Computed values

Formula  Symmetry  System  Theory  Volume [Å³/atom]
wurtzite GeC  P63mc  +2% biaxial strain in the (0001) plane  PET-OMAD-S+D3(BJ) (machine-learned potential)  12.1